Computed values

Crystal  Case  Theory  Remark  Result
(La, Ta) co-doped monoclinic ZrO2 (P21/c) with 6.25% La and 6.25% Ta on the cation sites  fully relaxed, single Zr28La2Ta2O64 SQS  r²SCAN+rVV10  -  effective number of nearest neighbors of La 6.7; mean interatomic distance from La to its bonded neighbors 2.357 Å; effective number of nearest neighbors of Zr 6.7; mean interatomic distance from Zr to its bonded neighbors 2.145 Å; effective number of nearest neighbors of Ta 6.5; mean interatomic distance from Ta to its bonded neighbors 2.046 Å
reaction cyclo[C(CCH)CHCHCHCHCH]* → cyclo[C(CCH)CCHCHCHCH]* + H* on Mo(110) precovered with 10.7 O per nm²  simulation cell of 1.12 nm² in the surface plane  r²SCAN+rVV10//rev-vdW-DF2  not checked against measurements; the layer rearranges into a higher form than its reference, and a lower one may exist; the layer rearranges into a lower form than its reference; the layer has a lower arrangement that the search missed  ΔrE for separately adsorbed species 0.29 eV
a free-standing (-101) film of 8 cation layers cut from monoclinic (P21/c) HfO2  with 3 × (O added as a peroxide) on each face per 35 Å² cell  r²SCAN+rVV10  not checked against measurements  bulk-referenced out-of-plane strain between cation planes 1 and 2 (labeled from the surface, two-face average) 3.9 %; bulk-referenced out-of-plane strain between cation planes 2 and 3 (labeled from the surface, two-face average) 1.0 %; bulk-referenced out-of-plane strain between cation planes 3 and 4 (labeled from the surface, two-face average) 0.2 %; bulk-referenced out-of-plane strain between cation planes 4 and 5 (labeled from the surface, two-face average) 0.4 %
surface reaction Rh(CH3)Cl2* + H* ⟶ RhCl2* + CH4* on the Rh(111) slab  -  harmonic transition-state theory on r²SCAN+rVV10//rev-vdW-DF2  the same calculation in rev-vdW-DF2 missed its lab check on barriers; the slab's lower magnetic state isn't used  log10(kf/s⁻¹) at 200 °C, per site at unit coverages 4.8; log10(kf/s⁻¹) at 300 °C, per site at unit coverages 6.2; log10(kf/s⁻¹) at 400 °C, per site at unit coverages 7.2; log10 of the backward rate constant in site⁻¹ s⁻¹ at 300 °C and unit coverages 4.6
monoclinic Ga2O3  Li–Li defect pair (Li_Ga–Li_Ga), lowest-energy configuration for each charge state  DFT-r2SCAN  not checked against measurements  relaxation volume ΔV_rel of the 0 charge state 7.6 Å3; dE_f/dε for biaxial strain in the (001) plane, tension positive, q = 0 -277 meV/%; strain derivative of the defect formation energy under uniaxial tension along [100], charge state 0 -200 meV/%
gas-phase reaction Ir(Me-amd)(CO)2 → Ir(CO)2 + Me-amd  Me-amd: N,N'-dimethylacetamidinate  a collision-limit estimate on r²SCAN-D4//PBE0-D3(BJ) with Lindemann falloff  not checked against measurements; spin-orbit coupling is treated only roughly  lg(k_upper / s⁻¹) at 300 °C, 100 Pa of N2 -18.5
reduced-density amorphous InGaZnO4 (ρ = 4.75 g cm⁻³)  O atom (bonded to 2 In and 1 Ga; 3.49 Å from the defect) at an O vacancy holding one H (charge -1; as H on metal; the missing O was bonded to 3 In; nearest metals In at 1.6 Å, In at 1.9 Å, In at 2.1 Å, Zn at 3.0 Å and Zn at 3.3 Å)  HSE06 on r²SCAN geometries  such values missed their lab check; a learned potential made the glass; it may ionize in a larger cell; metals trap two of the electrons, and in HSE06 such forms are almost never as stable as charge +1  ¹⁷O quadrupolar coupling constant C_Q 3.56 MHz
amorphous In-Ga-Zn oxide (In:Ga:Zn = 2:1:1)  O atom (bonded to 2 In, 1 Ga and 1 Zn; 2.63 Å from the defect) at an O vacancy (charge +2; the missing O was bonded to 2 In and 2 Ga; nearest metals In at 2.2 Å, In at 2.5 Å, Ga at 2.5 Å, Ga at 2.6 Å and In at 3.0 Å)  LAK on r²SCAN geometries  such values missed their lab check; a learned potential made the glass; includes a lasting rearrangement of the glass  ¹⁷O quadrupolar coupling constant C_Q -3.44 MHz
Si0.75Ge0.25(110)/SiO2 heterostructure with the Si0.75Ge0.25 epitaxially strained to Si  Si atom (bonded to 4 O at 1.57 to 1.74 Å; 2.4 Å from the defect's centre; 2.2 Å into the amorphous SiO2 from the interface) at interstitial H (charge +1; 3.0 Å into the amorphous SiO2 from the interface) in a stack  DFT-HSE06  one small model of the interface  IAO partial charge on Si in the ground state 1.83 e
Zn/Hf co-substituted wurtzite GaN with cation-site fractions of 8.33% Zn and 8.33% Hf  zero pressure, one Ga40Zn4Hf4N48 SQS, single-domain state  DFT-HSE06  not checked against measurements  stiffness tensor element c11 332 GPa; stiffness tensor element c12 135 GPa; stiffness tensor element c13 106 GPa; stiffness tensor element c33 332 GPa; stiffness tensor element c44 89 GPa
pristine C54 TiSi2(001)  surface Ti atom (bonded to H and 7 Si, and to C and Al of the adsorbate; 0.1 Å above the adsorbate-free surface's top heavy atom) beside intact adsorbed AlMe2Cl, coverage = 0.64/nm2  r²SCAN ΔSCF on r²SCAN+rVV10 geometries  its lab check passed, but had no case like this; the thin slab distorts; the surface is metastable, as it has a lower form; its calibration, in a metal, may not carry over; at best metastable, as a reacted form is lower  binding energy of the Ti 2p3/2 photoemission line (zero at the Fermi level, calibrated using one measured line) 454.07 eV
(001)Si/HfSiO4 structure  Hf atom (bonded to 6 O at 2.03 to 2.18 Å; 6.1 Å into the amorphous HfSiO4 from the interface) in a stack  PBEsol ΔSCF on HSE06 geometries  atoms' shifts narrowly missed their lab check; one small model of the interface; a final state kept from drawing electrons into an empty level; the frozen core made Hf's shifts 21% too large in test molecules  Hf 4f chemical shift from the average binding energy in the bulk-like region of the amorphous HfSiO4 0.33 eV; initial-state Hf 4f CLS (vs. a-HfSiO4 interior average) 0.32 eV; final-state (relaxation) component of the Hf 4f chemical shift referenced to the mean peak position inside the amorphous HfSiO4 0.01 eV
reaction RuCp2* → Ru(Cp)* + (Cp)* on Ru(0001) precovered with 10.1 H per nm²  simulation cell of 1.59 nm² in the surface plane  r²SCAN+rVV10//rev-vdW-DF2  the same calculation in rev-vdW-DF2 missed its lab check on clean surfaces' barriers; the search may have missed a lower arrangement of the layer; DFT didn't follow the whole path; the clean surface's value is doubtful  transition-state destabilisation relative to the clean surface, both energies referenced to the gas (positive = less stable) 0.41 eV
Sn-substituted 3C-SiC (F-43m, 1.56% of the C sublattice, dopant concentration 7.6×10²⁰ cm⁻³)  periodic dopants in charge state q = 0, undoped lattice parameters from r2SCAN, w/o SOC  DFT-r2SCAN  not checked against measurements  host-band free-carrier density normalised to the dopant density 0.00
a (110) superlattice of rock-salt MgO and BeO  7 and 1 cation planes in turn, stress-free, space group Pm, pseudocubic axes a ≤ b  DFT (LDA)  not checked against measurements  lattice parameter along the a axis 4.128 Å; cell length b 4.128 Å; c lattice parameter 4.175 Å; volume per formula unit 17.79 Å3; max. cell-angle deviation from 90° 0.7 deg
alpha-GaN  vacancy–Ca defect pair (V_N–Ca_Ga), net spin moment: 1 μB for charge +1, 0 μB for charge 0  HSE06 + one-dimensional multiphonon theory  other routes probably dominate; such values missed their lab check badly, and real capture can be far faster  σn (direct multiphonon, 300 K, q = +1) 3.1e-18 cm²; σn (direct multiphonon, 150 K, q = +1) 2e-19 cm²; σn (direct multiphonon, 450 K, q = +1) 2.8e-17 cm²; nonradiative electron capture coefficient at room temperature, direct multiphonon emission, for a center initially in charge state +1 8.2e-11 cm³/s; local Arrhenius activation energy of the electron-capture cross-section σn at about 300 K, trap charge +1 before capture 0.13 eV